{"compound": "non-crystalline SiO2 with an areal fluorine density of 4.1 atoms nm⁻²", "system": "reaction F* + Hf(NEtMe)4 → NEtMe* + HfF(NEtMe)3 (Hf(NEtMe)4 = tetrakis(ethylmethylamido)hafnium), 1.45 nm² of surface per supercell", "method": "r²SCAN+rVV10", "remark": "one patch of a glass that a learned potential made; the slab has a lower form", "length of the new N-Si bond in the product [Å]": 1.68}